Calculations on InSb3Te6 (Cm) with PBE+D3(BJ) yield an enthalpy of formation of -0.16 eV per atom.